Simulation summary

RbLiBa2Hg2Se2S2F2 (C2/m) by G0W0 with spin-orbit coupling => theoretical band gap 2.4 eV
CsSe3S3 (P1) by HSE06 => theoretical band gap 2.1 eV